We ran LDA on the (001) face of AgGaOS (P21/c, monoclinic) (slab thickness = 5.8 Å) and found that its electron affinity is 4.46 eV.